First-principles data

[r2SCAN+rVV10] Si₂Cl₆ adsorbed on dehydrated a-SiO₂ with strained, exposed Si sites and a free OH density of 1.4 nm⁻², intact molecule, surface coverage 0.69 nm^-2 (remark: this method missed its lab check; one small patch, and a learned potential made the glass; the surface is metastable, as it has a lower form; at best metastable, as a reacted form is lower in r2SCAN+rVV10): adsorption energy E_ads (negative = exothermic) = -0.75 eV
[HSE06 on r2SCAN geometries] In₂O₃ in the amorphous phase, O atom (bonded to 3 In at 2.08 to 2.19 Å), defect-free, melt-quenched sample 3 (remark: such values missed their lab check; a learned potential made the glass): ¹⁷O quadrupole coupling constant (C_Q) = 4.48 MHz
[HSE06 ΔSCF on r2SCAN geometries] a-InZnO (In:Zn = 1:1), Zn atom (neighbours O at 1.93, 1.96, 2.00 and 2.01 Å; nearest metal Zn at 2.79 Å; 2.26 Å from the defect) at an O vacancy (charge +2; the missing O was bonded to 1 In and 3 Zn; nearest metals Zn at 2.3 Å, Zn at 2.3 Å, Zn at 2.5 Å, In at 2.5 Å and Zn at 3.0 Å) (remark: not checked against measurements; a learned potential made the glass; without the cell's charged background, about 0.2 eV higher per unit of positive charge): Zn 2p chemical shift in binding energy, referenced to the average of all Zn sites in the defect-free film = 0.37 eV
[r2SCAN on HSE06 geometries] InGaZnO₄ (P2/m), defect pair of interstitial oxygen and hafnium incorporated on the indium sublattice, Ga and Zn ordered in rows, charge +2, spin 1/2, on the In site with 6 O at a mean 2.19 Å, about Cs symmetry, nucleus: O with 1 O at 1.32 Å, 1 Ga at 2.22 Å and 1 Hf at 2.30 Å, part of the defect and with the most spin: Voronoi spin population of the atom = 0.472 electrons
[r2SCAN meta-GGA] amorphous In-Ga-Zn oxide (In:Ga:Zn = 1:4:1), O atom (bonded to 1 In and 2 Ga; 3.64 Å from the defect) at interstitial H (charge -1; as H on metal; nearest metals Zn at 1.6 Å, Ga at 1.8 Å, Ga at 2.7 Å, Ga at 3.4 Å and Ga at 3.4 Å) (remark: not checked against measurements; a learned potential made the glass; usually not the lowest form at this charge; without the cell's charged background, about 0.2 eV higher per unit of positive charge; with the core hole its sign may differ): O 1s binding energy shift in the initial-state approximation, relative to the O mean in the pristine film = -0.03 eV, initial-state ΔBE(O 1s) vs. the same atom without the defect = -0.22 eV
[r2SCAN-D4//ωB97X-D3(BJ)] the gas-phase ion-pair formation e⁻ + MgMeCl → MgMe⁺ + Cl⁻ + e⁻ (remark: not checked against measurements): 0 K thermochemical threshold energy = 8.00 eV
[CCSD(T)//ωB97X-D3(BJ)] gas-phase ion-pair formation e⁻ + TiMeCl2 → TiMeCl⁺ + Cl⁻ + e⁻ (remark: not checked against measurements): 0 K thermochemical threshold energy = 8.73 eV
[rev-vdW-DF2] Al monomer on the bare TiN(111) surface with Ti termination: d_min(adatom–Ti) at the lowest-energy adsorption site = 2.66 Å, perpendicular height over the clean surface's highest atom, in the most favorable site = 2.03 Å, Bader charge at the lowest-energy site = -0.52 e, absolute Hirshfeld spin moment of the adatom at its most stable site = 0.00 Bohr magnetons
[r2SCAN+rVV10] a 3-atom W cluster on fluorinated α-Al2O3(0001), with 15.3 bridging F per nm², lowest heaped or upright form: closest W···W contact within the cluster = 2.24 Å, d_min(F_surf) = 2.56 Å, total Bader charge of the cluster = 0.09 e, Hirshfeld-partitioned net spin moment on the supported cluster = 0.1 Bohr magnetons, adhesion energy of the cluster to the support, without cluster relaxation energy (positive = attractive) = 0.43 eV
[r2SCAN ΔSCF on r2SCAN+rVV10 geometries] beta-Si₃N₄ (10-10) (clean surface), C atom (in CH3; bonded to 3 H, and to Si of the surface) of reacted AlMe2Cl (split into CH3Al (on N), CH3 (on Si) and Cl (on Si)), adsorbate coverage of 0.76 per nm² (remark: not checked against measurements; other products may be lower): C 1s CLS (reference: C bonded to 3 H and Al in AlMe2Cl gas) = 0.14 eV, initial-state part of the C 1s shift (relative to C bonded to 3 H and Al in gaseous AlMe2Cl) = 1.14 eV, final-state (screening) part of the C 1s shift (relative to C bonded to 3 H and Al in gaseous AlMe2Cl) = -1.00 eV
[r2SCAN+rVV10] orthorhombic (Pca2_1) Hf₀.₅Zr₀.₅O₂(001) ferroelectric capacitor with O-terminated IrO₂(100) electrodes at zero bias, 8 cation planes thick, ordered alloy, rutile IrO2 strained to fit the film, abrupt single-domain model, polarization counted from cubic fluorite, polarized from bottom to top, with one O moved from the film's outermost layer into the electrode at the top interface, one per 79 Å², neutral cell (remark: not checked against measurements; an electrode reconstructed; the film became distorted at an interface): d(vacancy–nearest Zr) after relaxation = 1.99 Å, d(vacancy–nearest O) after relaxation = 2.12 Å, d(vacancy–nearest Ir) after relaxation = 2.16 Å, distance from the moved O to the nearest O (after relaxation) = 1.44 Å, distance from the moved O to the nearest Ir (after relaxation) = 1.88 Å
[r2SCAN-D4//ωB97X-D3(BJ)] Br-loss channel forming WClBr⁻ in DEA to gaseous WClBr₂ (remark: not checked against measurements; a ground state's spin is unsure): 0 K thermochemical threshold energy = 2.01 eV
[rev-vdW-DF2] cyclo[CH₂CH₂CH₂CH₂CH]* on Mo(110): nearest-neighbour C_ads–Mo_surf distance = 2.29 Å, nearest-neighbour H_ads–Mo_surf distance = 2.02 Å, d_max(C-C) within the adsorbate = 1.55 Å, C–H bond length in the adsorbate = 1.17 Å
[DFT (PBEsol)] monoclinic (P21/c) Hf0.5Zr0.5O2 with Ca on 6.25% of the cation sites and compensating vacancies on 3.12% of the O sites, clamped to the polar phase's (001) plane at +2% biaxial strain, in its own lowest orientation, one quasi-random Hf15Zr15Ca2O62 cell (remark: not checked against measurements): mean strain-clamped static permittivity, electronic plus ionic = 18.8, clamped out-of-plane static permittivity, with the long and twofold axes both in the film plane = 21.0, ε∞ (mean) = 4.96, smallest principal component of the clamped static dielectric tensor = 16.1, intermediate principal static κ at fixed strain = 19.3, highest principal static k value at fixed strain = 21.1
[transition-state theory on r2SCAN+rVV10] clean Co(0001), reaction MoCl5 → MoCl4* + Cl* at a full inhibitor layer of 3-hexyne (bound by hexyne → C6H9* + ½ H2; 3.4 per nm²), less one molecule per cell,, cell footprint 1.47 nm², gas pressure set to 10 Pa (remark: not checked against measurements; no saddle was found; the product can fall back, so it assumes a further step that takes 1 s; the products lie above the transition state; with estimated vibrations): log10 of net reaction events per site per second at 250 °C, disregarding competing reactions = -2.9, log10 of net reaction events per site per second at 400 °C, disregarding competing reactions = -2.3, log10 of net reaction events per site per second at 550 °C, disregarding competing reactions = -1.9
[a collision-limit estimate on ωB97M(2)//PBE0-D3(BJ)] gas-phase reaction ZrCl(OMe)3 → Zr(OMe)3 + Cl (remark: not checked against measurements): upper bound on log10(k∞/s⁻¹) at 200 °C = -37.4, upper bound on log10(k∞/s⁻¹) at 300 °C = -27.7, upper bound on log10(k∞/s⁻¹) at 400 °C = -20.9
[PBE0-D3(BJ)/SMD//B3LYP-D4 with no outer waters] aqueous half-reaction [Sn(C2O4)(OH)4]²⁻ + 2 H⁺ + 2 e⁻ ⇌ [Sn(C2O4)(OH)2]²⁻ + 2 H2O, ligand, in any protonation state: oxalate (remark: the same calculation in ωB97M-V/SMD missed its lab check; the method's mean absolute error on like measurements is 0.38 V): standard-state reduction potential referenced to SHE = 0.10 V
[optB88-vdW//rev-vdW-DF2] the reaction RuCl2(CO)3* + AlH3* → RuCl(CO)3* + AlH3Cl* on Ru(0001) (remark: this method puts whole depositions too far uphill): reaction energy with each species adsorbed separately = -1.14 eV
[r2SCAN+rVV10//rev-vdW-DF2] the reaction AlFI* → AlF* + I* on Al-terminated Al3Ti(110) (remark: this method puts whole depositions too far uphill): reaction energy with each species adsorbed separately = 0.34 eV
[a collision-limit estimate on ωB97M(2)//PBE0-D3(BJ)] the gas-phase reaction CoCl2(tmeda) → CoCl2 + tmeda, tmeda: tetramethylethylenediamine (remark: not checked against measurements): upper bound on log10(k∞/s⁻¹) at 200 °C = -6.2, upper bound on log10(k∞/s⁻¹) at 300 °C = -1.9, upper bound on log10(k∞/s⁻¹) at 400 °C = 1.1
[r2SCAN + dilute-defect thermodynamics with r2SCAN vibrations] Al2Lu (Fd-3m), Lu vacancy (remark: this method missed its lab check on diffusion in compounds): base-10 logarithm of the equilibrium number of defects per lattice site at 400 °C in the stoichiometric compound = -14.2, log10 of the equilibrium defect site fraction (per lattice site) at 400 °C, 0.2 at.% Al excess = -8.2, log10 of the equilibrium defect site fraction (per lattice site) at 400 °C, 0.2 at.% Lu excess = -20.2
[DFT-LDA] polar Pca2₁ phase of HfO₂ with 12.5 cat.% Ce, zero stress, single Hf₂₈Ce₄O₆₄ SQS, single domain, axis 1 ∥ long axis, axis 3 ∥ P (fluorite reference) (remark: not checked against measurements): piezoelectric strain constant d33 = -3.2 pm/V, piezoelectric strain constant d31 = -0.9 pm/V, piezoelectric strain constant d32 = -1.5 pm/V, piezoelectric strain constant d15 = -0.8 pm/V, piezoelectric strain constant d24 = 8.2 pm/V, effective d33,f of a film clamped by its substrate, along c = -4.12 pm/V
[ωB97M-V//ωB97X-D3(BJ)] gas-phase dissociative ionization e⁻ + SiMe3(CH2Ph) → SiMe3⁺ + CH2Ph + 2 e⁻ (remark: not checked against measurements): 0 K thermochemical threshold energy = 9.59 eV
[HSE06 on r2SCAN geometries] a-In–Ga–Zn–O with cation ratio In:Ga:Zn = 2:1:1, H atom (neighbours Ga at 1.57 Å (which has 3 O), In at 2.00 Å (4 O); nearest O at 2.44 and 2.45 Å) at an O vacancy holding two H (charge 0; as two H on metals; the missing O was bonded to 1 In, 1 Ga and 2 Zn; nearest metals In at 1.9 Å, Ga at 2.0 Å, Zn at 2.1 Å, Zn at 2.2 Å and Zn at 3.6 Å) (remark: such values missed their lab check, which had only other elements; a learned potential made the glass): C_Q(²H) = 0.081 MHz, electric-field-gradient (EFG) asymmetry η = 0.32